Computed values

| crystal | space group | case | method | remark | result |
|---|---|---|---|---|---|
| gas-phase dissociative ionization e⁻ + SnMe(NMe2)3 → Sn(NMe2)3⁺ + CH3 + 2 e⁻ | - | - | PBE0-D3(BJ)//ωB97X-D3(BJ) | not checked against measurements | thermochemical threshold energy at 0 K 8.86 eV |
| amorphous InGaZnO4 (cooled at 270 K/ps) | - | In atom (neighbours O at 2.07, 2.08, 2.09, 2.16 and 2.57 Å; nearest metal Zn at 3.03 Å; 3.21 Å from the defect) at interstitial H (charge +1; as a hydroxyl; nearest metals Ga at 2.3 Å, Ga at 2.5 Å, In at 3.2 Å, Ga at 3.4 Å and In at 3.5 Å) | HSE06 ΔSCF on r2SCAN geometries | not checked against measurements; a learned potential made the glass; includes a lasting rearrangement of the glass; without the cell's charged background, about 0.2 eV higher per unit of positive charge | core-level In 3d binding-energy shift (relative to its element's mean in the defect-free film) 0.81 eV |
| InN | - | substitutional F impurity at the N site, q = +2, defect density 1×10²⁰ cm⁻³, without phonon-carrier scattering, orientational average | r2SCAN + T-matrix and Boltzmann transport | this method missed its lab check on dopants that give free carriers | lattice thermal conductivity at 300 K (with only the defect's mass change) 117 W/(m K) |
| reaction SiH(NiPr<sub>2</sub>)(g) + e⁻ → Si(NiPr<sub>2</sub>)⁺(g) + H(g) + 2e⁻ | - | - | PBE0-D3(BJ)//ωB97X-D3(BJ) | not checked against measurements | thermochemical threshold energy at 0 K 8.93 eV |
| a-Al<sub>2</sub>O<sub>3</sub> slab with 7.2 surface OH per nm² | - | reaction [C4H9O3P]H* + Mo(NtBu)2(NMe2)2 → [C4H9O3P]Mo(NtBu)2(NMe2)* + HNMe2 (Mo(NtBu)2(NMe2)2 = bis(tert-butylimido)bis(dimethylamido)molybdenum) at a full inhibitor layer of butylphosphonic acid (bound by BuPO3H2 + OH* → PC4H10O3* + H2O; 5.4 per nm²), less one molecule per cell,, slab cell with a surface area of 1.11 nm² | r2SCAN+rVV10 | not checked against measurements; a chelated product may be lower; one patch of a glass that a learned potential made; the reference layer relaxed to a lower form; the slab has a lower form | reaction energy (from the separated reactants to the adsorbed products) -1.57 eV; reaction energy (from the separated reactants to the separated products) -1.22 eV |
| gaseous PtBr(CO) | - | name: bromo(carbonyl)platinum | binary-encounter-Bethe (BEB) theory on Hartree-Fock orbitals with an ωB97M-V threshold | not checked against measurements; Hartree-Fock's electronic state may differ from DFT's | total electron-impact ionization cross section at 70 eV 12.2 Å²; total electron-impact ionization cross section at 100 eV 11.8 Å²; total electron-impact ionization cross section at 200 eV 9.52 Å²; total electron-impact ionization cross section at 500 eV 5.69 Å²; total electron-impact ionization cross section at 1000 eV 3.48 Å² |
| Mo | Im-3m | in shear on (112) along [-1-11], other stresses relaxed | r2SCAN | - | shortest Mo-Mo distance (among the unstrained crystal's neighbours, at the highest stress) 2.62 Å; longest Mo-Mo distance (among the unstrained crystal's neighbours, at the highest stress) 3.42 Å |
| m-ZrO<sub>2</sub> | - | substitutional Sn impurity at the Zr site, charge +1, spin 1/2, about C1 symmetry, nucleus: O with 1 Sn at 2.03 Å and 2 Zr at 2.06 to 2.17 Å, 2.75 Å from the atom with the most spin | HSE06 | - | principal ¹⁷O hyperfine value (smallest in size) 1.12 MHz; principal ¹⁷O hyperfine value (middle in size) 1.59 MHz; principal ¹⁷O hyperfine value (largest in size) -9.62 MHz; core-polarization part of the isotropic ¹⁷O hyperfine coupling 2.65 MHz |
| amidinate ligand transfer to the Ir(111) surface (AlH(Me-amd)* → AlH* + Me-amd*) | - | Me-amd: N,N'-dimethylacetamidinate | harmonic transition-state theory on rev-vdW-DF2 | this method missed its lab check on barriers | log10 of the backward rate constant in s⁻¹ (300 °C, per site at unit coverages) 10.7 |
| MoSi<sub>2</sub> | I4/mmm | substitutional Ag impurity at the Mo site, element-rich limits at μ<sub>i</sub> = μ<sub>i</sub>(pure element) or where a vacancy formation energy reaches zero, other compounds neglected | PBEsol on r2SCAN geometries | not checked against measurements; may not be converged with the cell's size | solution energy (Mo-rich, Ag from bulk Ag) 4.01 eV; solution energy (Si-rich, Ag from bulk Ag) 2.21 eV |
| gas-phase dissociative ionization e⁻ + CuCp(NCMe) → Cu(NCMe)⁺ + Cp + 2 e⁻ | - | NCMe: acetonitrile | ωB97M-V//ωB97X-D3(BJ) | not checked against measurements | thermochemical threshold energy at 0 K 8.81 eV |
| Si(111), with one H on each top Si atom, after adsorbing 0.9 HF per nm² | - | reaction HF(g) → HF(surface, split or whole), 1.15 nm² cell | RPBE//r2SCAN+rVV10 | r2SCAN+rVV10 missed its lab check on metals; a rebuilt layer, which a real surface needn't reach | mean reaction energy (from zero up to this coverage) -0.18 eV |
| aqueous oxidation of the Si-Si bond of Si(OSiH3)(SiH3)2-SiH3 (a cluster model of silicon under its native oxide) by HO2⁻ | - | explicit solvation by 3 extra waters, 1 molar etchant, oxidation in more than one elementary step | ωB97M-V/C-PCM//B3LYP-D4 | this method missed its lab check; in ωB97M-V/SMD it lies below a neighboring minimum, so is no barrier from that side | Gibbs energy of the first transition state relative to the separated reactants (Si-O forms, 25 °C) 20.5 kJ/mol |
| Au | Fm-3m | unsupported nanowire of diameter 0.47 nm with its axis along [111], made, 7 atoms/cell | PBEsol on rescaled r2SCAN geometries | this method missed its lab check on elements' work functions | work function 5.43 eV |
| gas-phase reaction HfCp2Cl2 + HF → HfCp2FCl + HCl | - | - | PBE0-D3(BJ) | not checked against measurements; the barrier from the reactants' complex may be much higher | activation enthalpy at 298 K (one step, from separated reactants) 19.0 kJ/mol; activation entropy at 298 K and 1 bar (one step, from separated reactants) -154 J/(mol K) |
| the reaction Ti(NH)Br2* → Ti(NH)Br* + Br* on N/Ti-terminated TiN(100) | - | - | RPBE//rev-vdW-DF2 | this method puts whole depositions too far uphill | reaction energy (each species adsorbed separately) 0.77 eV |
| the aqueous cleavage of the Si-O bond of Si(OH)-O at a corner of the cage Si4O6, whose other corners bear H (a cluster model of SiO2) by water | - | 3 further explicit waters, in pure water, associative path | ωB97M-V/C-PCM//B3LYP-D4 | this method missed its lab check | Gibbs energy of the reactant complex relative to the separated reactants (25 °C) 16.1 kJ/mol; Gibbs energy of the first transition state relative to the separated reactants (Si-O forms, 25 °C) 37.0 kJ/mol; Gibbs energy of the first intermediate relative to the separated reactants (adduct, 25 °C) 32.6 kJ/mol; Gibbs energy of the second intermediate relative to the separated reactants (adduct, 25 °C) 54.6 kJ/mol; Gibbs energy of the third transition state relative to the separated reactants (Si-O breaks and H transfer, 25 °C) 72.0 kJ/mol; Gibbs energy of the product complex relative to the separated reactants (25 °C) -55.6 kJ/mol |
| AlN | P6<sub>3</sub>mc | ordered Ga-for-Al substitution (1 per 2 Al sites), WZ structure, P3m1 AlGaN<sub>2</sub> cell, charge state q = 0, Ga substituted on whole (0001) planes, tension ∥ [0001], other σ<sub>ij</sub> = 0 | PBEsol | not checked against measurements; earlier instabilities weren't tested | ideal tensile strength (first peak of the true stress) 37.0 GPa; engineering tensile strain at the peak stress 15 %; change in the ideal tensile strength from the pure host's -9.9 % |
| La<sub>4</sub>C<sub>2</sub>Cl<sub>5</sub> | Immm | relaxed using the r2SCAN functional, a the shortest axis and c the longest | PBEsol + Boltzmann transport with a constant mean free path | not checked against measurements; without dispersion, so weakly bound layers or chains may lie too far apart | transverse orbital magnetoresistance Δρ/ρ (averaged over three axes, with field times mean free path at 100 T nm) 1.0 %; transverse orbital magnetoresistance Δρ/ρ (averaged over three axes, with field times mean free path at 1000 T nm) 53 %; longitudinal orbital magnetoresistance Δρ/ρ (averaged over three axes, with field times mean free path at 100 T nm) 0.50 %; longitudinal orbital magnetoresistance Δρ/ρ (averaged over three axes, with field times mean free path at 1000 T nm) 8.3 % |
| a-HfO<sub>2</sub> slab with 6.7 surface OH per nm² | - | reaction O-H* + MoCl5 → O-MoCl4* + HCl at a full inhibitor layer of (dimethylamino)trimethylsilane (bound by SiMe3(NMe2) + H* → SiC3H9* + C2H7N; 2.5 per nm²), less one molecule per cell,, slab cell with a surface area of 1.19 nm² | rev-vdW-DF2//r2SCAN+rVV10 | not checked against measurements; one patch of a glass that a learned potential made | reaction energy (from the separated reactants to the separated products) -1.21 eV |
| beta-Si3N4 | P63/m | P on Si's site next to a vacancy of N, charge +1, spin 1/2, on the N site with 3 Si at a mean 1.74 Å, about C1 symmetry, nucleus: P with 3 N at 1.68 Å, part of the defect and with the most spin | HSE06 | this charge is never the stable one | net spin on the atom (in its Voronoi cell) 0.285 electrons; net s spin on the atom (in its PAW sphere) 0.077 electrons; net p spin on the atom (in its PAW sphere) 0.154 electrons; net d spin on the atom (in its PAW sphere) 0.004 electrons |
| magnesium–rhodium neutral-atom pair in isolation | - | b = 0 trajectory on the lowest electronic state found, as a function of relative translational energy | scalar-relativistic MP2 | not checked against measurements | distance of closest approach (at 1000 eV) 0.507 Å; distance of closest approach (at 3000 eV) 0.3375 Å |
| OH-terminated α-cristobalite SiO<sub>2</sub>(101), 4.9 single SiOH/nm² | - | reaction O-H* + SiH(NMe2)3 → O-SiH(NMe2)2* + HNMe2 (first ligand exchange), lateral cell area of 1.63 nm² | rev-vdW-DF2//r2SCAN+rVV10 | not checked against measurements | adsorption energy before reaction (negative if bound) -0.86 eV; reaction energy (from the separated reactants to the separated products) -1.09 eV; reaction energy (from the separated reactants to the separated products, at the best site found) -1.14 eV; reaction energy (from the separated reactants to the adsorbed products, before desorption) -1.33 eV; desorption energy of the gaseous product 0.24 eV |
| Al(CH3CH(CH2)CH3)3 adsorbed on Al/Ni-terminated NiAl(110) precovered with 3.0 (Cp) per nm² | - | lateral cell area: 1.64 nm² | optB88-vdW//rev-vdW-DF2 | the same calculation in rev-vdW-DF2 missed its lab check on clean surfaces; it may split as it lands | adsorption energy (negative if bound) -1.40 eV |